Calculated properties

At the r2SCAN+U level, Mn3(PO4)2 [P2_1/c] shows a magnetic moment of 0.00 μB/atom.